{"formula": "tetragonal Sc3InN4", "sg": "I4/mmm", "case": "neutral antisite In on the Sc sublattice (site 1 of 2), 40-atom simulation cell", "xc": "r²SCAN", "calculated largest spacing between adjacent energy levels near the Fermi level [eV]": 1.273, "calculated highest occupied to lowest unoccupied eigenvalue gap [eV]": 1.273}